r²SCAN run on Fr2KInH2F4 (I4/mmm, No. 139) finished: volume = 20.2 Å³/atom
r²SCAN run on Y2Cu2In (Immm, No. 71) finished: near-Fermi-level density of states (DOS, window half-width ≈ 0.2 eV) = 0.746 states/eV per atom, direction-averaged ωp = 4.088 eV, ρ × λ (directional average) = 14.49 10⁻¹⁶ Ω m²
HSE06 run on TiSiO4 (I-4, No. 82) finished: mass density = 1.907 g/cm3, avg. NN distance rNN = 1.646 angstrom, lattice constant a = 5.565 angstrom, c = 7.870 angstrom, mean bond length between the Ti site and its 4 nearest neighbours = 1.791 angstrom
rev-vdW-DF2 run on AlTe (R-3m, No. 166), -1.5% (0001) biaxial strain finished: volume = 30.8 Å³/atom